Simulation summary

[RPBE] ruthenium substituted for cobalt at the Σ11 (113)[1-10] symmetrical tilt grain boundary in fluorite-structured CoSi2, one solute per 0.94 nm² of boundary area (remark: not checked against measurements): E_seg,min (from a substitutional site in bulk CoSi2, negative if bound) = -1.22 eV